{"compound": "NiAuIn4", "space_group": "P4/mmm", "system": "(101) surface, 14.6 Å film", "method": "AM05", "density of states within about 0.2 eV of the Fermi level [states/eV per atom]": 0.447}